ωB97M-V/C-PCM//B3LYP-D4 run on H2SO4-promoted aqueous-phase hydrolysis of the Si-O linkage in the Si(OH)2F-OSiH3 cluster representing SiO2, 3 additional explicit water molecules, 1 M preassociated etchant, associative pathway (remark: this method missed its lab check) finished: G(reactant complex) − G(separated reactants) at 25 °C = 17.2 kJ/mol, activation free energy from the separated reactants to the first transition state (Si–O bond formation) at 25 °C = 51.9 kJ/mol, relative Gibbs energy of intermediate 1 (adduct, 25 °C, separated reactants = 0) = 43.0 kJ/mol, free energy of the hydrogen-transfer transition state TS2 with respect to the isolated reactants at 25 °C = 69.6 kJ/mol, Gibbs free energy of the second intermediate (adduct) relative to the separated reactants at 25 °C = 71.2 kJ/mol, Gibbs energy of the third reaction intermediate (adduct) minus the summed Gibbs energies of the individual reactants at 25 °C = 60.8 kJ/mol
ωB97M-V/SMD//B3LYP-D4 run on reaction of aqueous HF with SiH(SiH3)2-H (a cluster model of silicon) that breaks the Si-H bond, explicit solvation by 3 further H2O, 1 mol dm⁻³ etchant, by an associative mechanism (remark: this method missed its lab check) finished: G(reactant complex) − G(separated reactants) at 25 °C = 29.4 kJ/mol, relative Gibbs free energy of TS1 (Si-F bond forming and 2 H transfers, 25 °C, separated reactants set to zero) = 85.8 kJ/mol, free energy ΔG of the reaction intermediate referenced to infinitely separated reactants (adduct, 25 °C) = 85.6 kJ/mol, Gibbs energy ΔG of the post-reactive complex relative to the reactants at infinite separation (25 °C) = -31.8 kJ/mol
LC-ωPBE-D3(BJ)/SMD//B3LYP-D4 run on silicon nitride wet-etch step in which H2O cleaves the Si-N bond of the model cluster Si(OH)2F-NHSiH3 in aqueous solution, associative mechanism, in pure water, 3 extra water molecules treated explicitly (remark: this method missed its lab check) finished: G(reactant complex) − G(separated reactants) at 25 °C = 12.7 kJ/mol, activation free energy from the separated reactants to the first transition state (Si–O bond formation) at 25 °C = 38.1 kJ/mol, relative Gibbs energy of intermediate 1 (adduct, 25 °C, separated reactants = 0) = 26.6 kJ/mol, Gibbs free energy of the second intermediate (adduct) relative to the separated reactants at 25 °C = 47.1 kJ/mol, free energy of the third activated complex (H transfer) relative to the sum of the individual reactant free energies at 25 °C = 54.5 kJ/mol, Gibbs energy of the third reaction intermediate (adduct) minus the summed Gibbs energies of the individual reactants at 25 °C = -1.3 kJ/mol
ωB97M-V/C-PCM//B3LYP-D4 run on rupture of the Si–O bond of SiF3-OB(OH)2 (a molecular model of borosilicate glass) by the HF2⁻ anion in water, explicit solvation by 3 further H2O, 1 mol dm⁻³ etchant, by an associative mechanism (remark: this method missed its lab check) finished: G(reactant complex) − G(separated reactants) at 25 °C = 16.6 kJ/mol, relative Gibbs energy of intermediate 1 (adduct, 25 °C, separated reactants = 0) = -29.7 kJ/mol, ΔG(separated reactants → TS2) for Si–O bond formation with transfer of H at 25 °C = -10.7 kJ/mol, Gibbs free energy of the second intermediate (adduct) relative to the separated reactants at 25 °C = -21.4 kJ/mol, ΔG‡ of TS3 (step with 2 H transfers) with respect to the separated reactants at 25 °C = -16.6 kJ/mol, Gibbs energy of the third reaction intermediate (adduct) minus the summed Gibbs energies of the individual reactants at 25 °C = -25.3 kJ/mol
PBE0-D3(BJ)/SMD//B3LYP-D4 run on reaction of HCl with GaCl2(H2O)–AsH2 (model compound for GaAs) that cleaves the Ga–As linkage in aqueous solution, with 3 extra waters treated explicitly, 1 mol L⁻¹ preassembled etchant, metal first coordinates the incoming group (remark: this method missed its lab check; includes the metal's uptake of water; the metal may hold too few waters) finished: G(reactant complex) − G(separated reactants) at 25 °C = 0.2 kJ/mol, activation free energy from the separated reactants to the first transition state (Ga–Cl bond formation) at 25 °C = 42.5 kJ/mol, Gibbs free energy of the first intermediate (bond intact, new non-water ligand on the metal) relative to the separated reactants at 25 °C = -24.5 kJ/mol, free energy of the hydrogen-transfer transition state TS2 with respect to the isolated reactants at 25 °C = 19.6 kJ/mol, ΔG(IM2) relative to isolated reactants (bond unbroken, new metal-bound group other than H₂O, T = 25 °C) = -1.3 kJ/mol, Gibbs energy ΔG of the post-reactive complex relative to the reactants at infinite separation (25 °C) = -18.0 kJ/mol
PBE0-D3(BJ)/SMD//B3LYP-D4 run on Si-Si scission by HF2⁻(aq) (Si model cluster: Si(SiH3)2F-SiH3), explicit solvation by 3 further H2O, 1 mol dm⁻³ etchant, by an associative mechanism (remark: this method missed its lab check) finished: G(reactant complex) − G(separated reactants) at 25 °C = 24.9 kJ/mol, free energy ΔG of the reaction intermediate referenced to infinitely separated reactants (adduct, 25 °C) = 23.6 kJ/mol, Gibbs energy of the second transition state relative to the separated reactants (Si-F forms, Si-Si breaks and 2 H transfers, 25 °C) = 87.0 kJ/mol, Gibbs energy ΔG of the post-reactive complex relative to the reactants at infinite separation (25 °C) = -70.0 kJ/mol
LC-ωPBE-D3(BJ)/SMD//B3LYP-D4 run on Si–Si bond-breaking reaction between OH⁻ and SiH(GeH3)2-SiH3, a cluster model for SiGe, in water, explicit solvation by 3 further H2O, 1 mol dm⁻³ etchant, by an associative mechanism (remark: this method missed its lab check) finished: G(reactant complex) − G(separated reactants) at 25 °C = 31.7 kJ/mol, activation free energy from the separated reactants to the first transition state (Si–O bond formation) at 25 °C = 61.0 kJ/mol, relative Gibbs energy of intermediate 1 (adduct, 25 °C, separated reactants = 0) = 45.2 kJ/mol, Gibbs energy change from the separated reactants to transition state 2 (Si–Si bond scission) at 25 °C = 82.6 kJ/mol, ΔG(IM2) relative to isolated reactants (bond cleaved, new group on central atom, T = 25 °C) = 64.6 kJ/mol, Gibbs energy ΔG of the post-reactive complex relative to the reactants at infinite separation (25 °C) = -40.4 kJ/mol
ωB97M-V/C-PCM//B3LYP-D4 run on B–O bond cleavage in the borosilicate glass cluster model [B(OH)F2-OSiH3]⁻ by HF2⁻ in aqueous solution, 3 additional explicit water molecules, 1 M etchant, dissociative pathway (remark: this method missed its lab check; continuum solvation is poor at so high a charge) finished: G(reactant complex) − G(separated reactants) at 25 °C = 24.3 kJ/mol, Gibbs energy of the reaction intermediate referenced to the infinitely separated reactants (after bond scission, with no group in its place, 25 °C) = 91.6 kJ/mol, Gibbs energy ΔG of the post-reactive complex relative to the reactants at infinite separation (25 °C) = 18.6 kJ/mol
LC-ωPBE-D3(BJ)/SMD//B3LYP-D4 run on Si-Si bond hydrolysis (Si cluster model: SiH(SiH3)2-SiH3, assisting base: ethylenediamine, solvent: water), explicit solvation by 3 further H2O, 1 mol dm⁻³ etchant, by an associative mechanism (remark: this method missed its lab check) finished: G(reactant complex) − G(separated reactants) at 25 °C = 20.8 kJ/mol, activation free energy from the separated reactants to the first transition state (Si–O bond formation) at 25 °C = 72.1 kJ/mol, relative Gibbs energy of intermediate 1 (adduct, 25 °C, separated reactants = 0) = 61.3 kJ/mol, TS2 free energy referenced to the infinitely separated reactants (Si–Si bond rupture and H transfer, 25 °C) = 84.9 kJ/mol, ΔG(IM2) relative to isolated reactants (bond cleaved, new group on central atom, T = 25 °C) = 80.2 kJ/mol, free energy of the third activated complex (H transfer) relative to the sum of the individual reactant free energies at 25 °C = 87.6 kJ/mol
PBE0-D3(BJ)/SMD//B3LYP-D4 run on OH⁻ attack on the germanium model cluster GeH(GeH3)2-H in water with cleavage of the Ge–H bond, 3 more waters included explicitly, 1 mol dm⁻³ etchant, proceeds directly with no adduct (remark: this method missed its lab check) finished: G(reactant complex) − G(separated reactants) at 25 °C = 33.3 kJ/mol, G(intermediate) − G(separated reactants) at 25 °C (bond broken, new group on the center) = 112.1 kJ/mol, free energy of the hydrogen-transfer transition state TS2 with respect to the isolated reactants at 25 °C = 114.8 kJ/mol, Gibbs energy ΔG of the post-reactive complex relative to the reactants at infinite separation (25 °C) = 24.9 kJ/mol
ωB97M-V/C-PCM//B3LYP-D4 run on hydrolysis of the Si–O bond in the SiO2 cluster model SiF3-OSiH3 by H2O in aqueous solution, associative mechanism, in pure water, 3 extra water molecules treated explicitly (remark: this method missed its lab check) finished: G(reactant complex) − G(separated reactants) at 25 °C = 22.3 kJ/mol, activation free energy from the separated reactants to the first transition state (Si–O bond formation) at 25 °C = 32.2 kJ/mol, relative Gibbs energy of intermediate 1 (adduct, 25 °C, separated reactants = 0) = 19.5 kJ/mol, Gibbs free energy of the second intermediate (adduct) relative to the separated reactants at 25 °C = 18.6 kJ/mol, Gibbs free energy change from the isolated reactants to the third transition state (coupled Si-O cleavage and H transfer) at 25 °C = 34.5 kJ/mol, Gibbs energy ΔG of the post-reactive complex relative to the reactants at infinite separation (25 °C) = 27.9 kJ/mol
ωB97M-V/SMD//B3LYP-D4 run on aqueous cleavage of the Si-N bond of Si(NHSiH3)2F-NHSiH3 (a cluster model of silicon nitride) by NH2OH (by its O), explicit solvation by 3 further H2O, 1 mol dm⁻³ etchant, by an associative mechanism (remark: this method missed its lab check) finished: G(reactant complex) − G(separated reactants) at 25 °C = 28.9 kJ/mol, activation free energy from the separated reactants to the first transition state (Si–O bond formation) at 25 °C = 45.3 kJ/mol, relative Gibbs energy of intermediate 1 (adduct, 25 °C, separated reactants = 0) = 22.0 kJ/mol, free energy of the hydrogen-transfer transition state TS2 with respect to the isolated reactants at 25 °C = 69.9 kJ/mol, Gibbs free energy of the second intermediate (adduct) relative to the separated reactants at 25 °C = 29.0 kJ/mol, Gibbs energy of the third reaction intermediate (adduct) minus the summed Gibbs energies of the individual reactants at 25 °C = 23.6 kJ/mol
LC-ωPBE-D3(BJ)/SMD//B3LYP-D4 run on the aqueous cleavage of the Al-O bond of Al(OH)2(H2O)-OSi(OH)3 (a cluster model of a silicate of Al) by water (helped by NH3), 3 further explicit waters, etchant at 1 mol/L, hydrolysis (remark: this method missed its lab check; includes the metal's uptake of water; the metal may hold too few waters; forms with a further bridge, which can be much lower, were left out) finished: G(reactant complex) − G(separated reactants) at 25 °C = -41.8 kJ/mol, ΔG_TS relative to the free reactants for Al–O bond scission at 25 °C = 39.6 kJ/mol, Gibbs energy ΔG of the post-reactive complex relative to the reactants at infinite separation (25 °C) = -27.4 kJ/mol
LC-ωPBE-D3(BJ)/SMD//B3LYP-D4 run on Ge–H oxidation reaction of Ge(GeH3)3-H (a model cluster for germanium) with the HO2⁻ ion in aqueous solution, 3 extra explicit waters, c(etchant) = 1 mol/L, oxidation in one step (remark: this method missed its lab check) finished: G(reactant complex) − G(separated reactants) at 25 °C = 13.6 kJ/mol, free-energy barrier from the separated reactants for formation of the Ge–O and H–O bonds with cleavage of the Ge–H and O–O bonds at 25 °C = 151.0 kJ/mol, Gibbs energy ΔG of the post-reactive complex relative to the reactants at infinite separation (25 °C) = -332.4 kJ/mol
PBE0-D3(BJ)/SMD//B3LYP-D4 run on breaking of the Si-O bond in a cluster model of SiO2, Si(OH)2F-OSi(OH)3, on reaction with OH⁻ in the aqueous phase, explicit solvation by 4 further H2O, 1 mol dm⁻³ etchant, by an associative mechanism (remark: this method missed its lab check) finished: G(reactant complex) − G(separated reactants) at 25 °C = -44.1 kJ/mol, ΔG at 25 °C from the separated reactants to the first transition state (Si–O bond formation with hydrogen transfer) = -11.9 kJ/mol, free energy ΔG of the reaction intermediate referenced to infinitely separated reactants (adduct, 25 °C) = -38.2 kJ/mol, Gibbs free energy of TS2 (Si–O bond cleavage) relative to the separated reactants at 25 °C = -2.1 kJ/mol, Gibbs energy ΔG of the post-reactive complex relative to the reactants at infinite separation (25 °C) = -34.4 kJ/mol
PBE0-D3(BJ)/SMD//B3LYP-D4 run on breaking of the Si-N bond by NH2O⁻(aq) in SiN_x modeled as the cluster Si(NHSiH3)2(OH)-NHSiH3, explicit solvation by 3 further H2O, 1 mol dm⁻³ etchant, by an associative mechanism (remark: this method missed its lab check) finished: G(reactant complex) − G(separated reactants) at 25 °C = -17.2 kJ/mol, activation free energy from the separated reactants to the first transition state (Si–O bond formation) at 25 °C = 32.1 kJ/mol, relative Gibbs energy of intermediate 1 (adduct, 25 °C, separated reactants = 0) = 17.4 kJ/mol, free energy of the hydrogen-transfer transition state TS2 with respect to the isolated reactants at 25 °C = 31.7 kJ/mol, Gibbs free energy of the second intermediate (adduct) relative to the separated reactants at 25 °C = 34.0 kJ/mol, G_rel of the 3rd TS (Si-N bond-breaking step, T = 25 °C, zero at isolated reactants) = 42.0 kJ/mol